Ge4Se3S (P-1), F dopant on a S site, an ordered alloy / r²SCAN+rVV10 with HSE06 band edges (remark: this method missed its lab check on levels) / 0–0 transition energy for electron capture starting from charge state 0 0.74 eV / relaxation energy for electron capture in charge state 0 0.19 eV / mean phonon energy ħω for electron capture at q = 0 19 meV / lower limit on the Huang–Rhys factor for electron capture by a center of charge 0 9.7 / classical CC-diagram barrier to nonradiative electron trapping by a defect of charge 0 0.40 eV / emission linewidth at 300 K for electron capture by the 0 charge state 0.24 eV